Computed values

Compound, Symmetry, Case, Method, Remark, Result
AgIn₅Se₈(001), "P4̄2m, #111", -, r²SCAN, may be polar, surface energy 0.31 J/m²
RbErZnSe₃, "Cmcm, #63", temperature: 300, "Boltzmann equation in PET-OMat, on a structure that the potential relaxed and DFT didn't", -, "mean lattice thermal conductivity at 300 K by the Boltzmann equation in a learned potential 0.99 W/(m K); lattice thermal conductivity in its best direction at 300 K by the Boltzmann equation in a learned potential 1.66 W/(m K); lattice thermal conductivity in its worst direction at 300 K by the Boltzmann equation in a learned potential 0.33 W/(m K); ratio of the best direction's lattice thermal conductivity to the worst's at 300 K by the Boltzmann equation in a learned potential 4.99; mean lattice thermal conductivity with one isotope of each element at 300 K by the Boltzmann equation in a learned potential 1.00 W/(m K); mean width of the phonons, as a share of their frequency, at 300 K by the Boltzmann equation in a learned potential 3.47 %"